Compound	Space group	Functional	Result
GdMnSbO6	P312	r2SCAN+U	Gd 5d electron count per atom (filled states) 1.0; occupied Gd 5d band center relative to the valence band maximum -2.73 eV; Gd 4f electron count per atom (filled states) 7.1; occupied Gd 4f band center relative to the valence band maximum -2.35 eV; Mn 3d electron count per atom (filled states) 4.8; occupied Mn 3d band center relative to the valence band maximum -3.52 eV
Tl2PaTaO6	Fm-3m	r2SCAN	average volume per atom 14.9 Å³ per atom
W3Al2GeSi3	C2	r2SCAN	Ge 4p electron count per atom (filled states) 2.7; occupied Ge 4p band centre relative to EF -4.91 eV; Si 3p electron count per atom (filled states) 2.7; occupied Si 3p band centre relative to EF -4.46 eV
ScTaCo4	F-43m	r2SCAN	Curie temperature 515 K; mean-field transition temperature TMF 858 K; Curie-Weiss temperature θCW 858 K; total magnon bandwidth W_mag 596 meV
VCo5Ga2	I4/mmm	r2SCAN	E_f -0.13 eV/atom
SrHgSiS4	Ama2	r2SCAN+rVV10 shifted to the HSE06 gap	refractive index along the a axis at 589 nm 2.32; n (E ∥ b, λ = 589 nm) 2.40; nc(589 nm) 2.55
Ba2CaCuMo2F14	C2/c	r2SCAN+U	electric field gradient (EFG) Vzz at barium nuclei 4.76 ×10²¹ V/m²; EFG asymmetry parameter η at the Ba site 0.59; abs(CQ) for Ba 27.2 MHz; highest pure quadrupole resonance frequency of barium 14.4 MHz; electric field gradient (EFG) Vzz at calcium nuclei 2.65 ×10²¹ V/m²; EFG asymmetry parameter η at the Ca site 0.13
FeCoB2	Pmn21	r2SCAN	E_f -0.24 eV/atom
szomolnokite (FeSO4·H2O)	C2/c	r2SCAN+U	electron effective mass mn* (density of states) 20 m_0; conduction band effective density of states Nc at 300 K 2.3e+21 cm^-3; energy offset of the next same-spin conduction band 0.00 eV; density of states effective mass of holes 42 m_0; effective density of states in the valence band at 300 K 6.9e+21 cm^-3; separation of the two highest valence bands in the VBM spin channel 0.00 eV
Sn5AsP4	Immm	r2SCAN	avg. Bader vol. (Sn) 20.0 Å^3; avg. Bader vol. (As) 24.6 Å^3; avg. Bader vol. (P) 23.5 Å^3
Zn3Mn2Ta6O20	P1	r2SCAN+U	dNN(Zn–O) 1.86 Å; dNN(Ta–O) 1.90 Å; dNN(Mn–O) 2.05 Å
Mg2Cu4Ga3	Cmce	r2SCAN	avg. Bader vol. (Mg) 6.4 Å^3; avg. Bader vol. (Cu) 17.1 Å^3; avg. Bader vol. (Ga) 17.8 Å^3
Sr2Pd6InP	Pmmn	r2SCAN	PDOS(EF) of strontium 4d orbitals per eV per atom of Sr 0.19; PDOS(EF) of palladium 4d orbitals per eV per atom of Pd 0.25; PDOS(EF) of indium 5s orbitals per eV per atom of In 0.007; PDOS(EF) of indium 5p orbitals per eV per atom of In 0.60; PDOS(EF) of phosphorus 3p orbitals per eV per atom of P 0.63
PdAg4Au4	I4/mmm	r2SCAN	⟨q_Bader⟩(Pd) 0.00 e; ⟨q_Bader⟩(Ag) 0.18 e; ⟨q_Bader⟩(Au) -0.18 e
La3BeAlS7	P63	r2SCAN + spin-orbit coupling	valence-band split-off energy 0.12 eV; VB spin splitting 0.00 meV; α (VB spin splitting) 0.07 eV Å; conduction-electron spin splitting 0.00 meV
Zn2InGaCl6	C2/c	r2SCAN+rVV10	abs(CQ) for In 8.09 MHz; highest pure quadrupole resonance frequency of indium 1.32 MHz; electric field gradient (EFG) Vzz at gallium nuclei 1.22 ×10²¹ V/m²; EFG asymmetry parameter η at the Ga site 0.34; abs(CQ) for Ga 5.04 MHz; highest pure quadrupole resonance frequency of gallium 2.57 MHz
CsCeCo2Cl8	R-3	HSE06	max abs(m) in Co atomic spheres 2.57 μB; max abs(m) in Ce atomic spheres 0.99 μB
CaYbHg2Sn2	P3m1	HSE06	calculated electronic band gap 0.00 eV
V4MnRu	P4/mmm	r2SCAN	electric field gradient (EFG) Vzz at manganese nuclei -1.56 ×10²¹ V/m²; EFG asymmetry parameter η at the Mn site 0.00; abs(CQ) for Mn 12.5 MHz; highest pure quadrupole resonance frequency of manganese 3.74 MHz; electric field gradient (EFG) Vzz at ruthenium nuclei -2.96 ×10²¹ V/m²; EFG asymmetry parameter η at the Ru site 0.00
Mg9Si5	R32	r2SCAN	energy above the ground-state hull 81 meV atom⁻¹; cohesive energy 2.88 eV/atom; D_calc 2.19 g/cm³
Sr2MnGaSe5	Cmc21	r2SCAN+rVV10	dNN(Ga–Se) 2.34 Å; dNN(Mn–Se) 2.52 Å; dNN(Sr–Se) 3.05 Å
Sr2YSbO6	P21/c	r2SCAN	band gap pressure coefficient 68.2 meV/GPa; calculated band gap volume deformation potential -9.91 eV; calculated direct band gap deformation potential ∂Eg,dir/∂ln V -9.87 eV; K 145 GPa
As2SeS2	R-3m	r2SCAN+rVV10	bulk/shear modulus ratio 1.59; longitudinal wave speed cL 4.06 km/s; sound velocity vT (shear mode) 2.37 km/s; average sound speed v_avg 2.63 km/s; Debye temperature TD 283 K; theoretical minimum κL 0.64 W m-1 K-1
ErZnAsO	P4/nmm	r2SCAN	bulk/shear modulus ratio 2.17; longitudinal wave speed cL 4.19 km/s; sound velocity vT (shear mode) 2.24 km/s; average sound speed v_avg 2.50 km/s; Debye temperature TD 291 K; theoretical minimum κL 0.74 W m-1 K-1
Sc2SbS	R3m	r2SCAN	dNN(Sc–S) 2.62 Å; dNN(Sc–Sb) 2.91 Å
Ti4NbCo	P4/mmm	r2SCAN + spin-orbit coupling	net spin magnetization 0.05 T
Rb2Tl2Br5	Ima2	r2SCAN+rVV10	density of electronic states at εF 0.12 per eV per atom
MgCrSi2O6	P21/c	r2SCAN+U	abs(CQ) for Cr 24.4 MHz; highest pure quadrupole resonance frequency of chromium 12.2 MHz
Ni2MnAl	I4/mmm	r2SCAN	magnetization M 1.21 Bohr magnetons per atom
NiScTeO6	P42nm	r2SCAN+U	bulk/shear modulus ratio 2.61; longitudinal wave speed cL 6.83 km/s; sound velocity vT (shear mode) 3.44 km/s; average sound speed v_avg 3.86 km/s; Debye temperature TD 515 K; theoretical minimum κL 1.5 W m-1 K-1
Ca3Al2N4	P212121	r2SCAN	band gap pressure coefficient 38.0 meV/GPa; calculated band gap volume deformation potential -4.44 eV; calculated direct band gap deformation potential ∂Eg,dir/∂ln V -4.11 eV; K 117 GPa
Ba2Pd6GaSn	C2/m	r2SCAN	avg. Bader vol. (Ba) 27.0 Å^3; avg. Bader vol. (Pd) 22.7 Å^3; avg. Bader vol. (Ga) 16.2 Å^3; avg. Bader vol. (Sn) 23.1 Å^3